Calculated properties

MoSn2S2Se4 [P3m1] by rev-vdW-DF2 → density of states within about 0.2 eV of the Fermi level 0.228 states/eV per atom
ZrSnSSe3 [P2_1/m] by HSE12 → calculated smallest direct gap 1.900 eV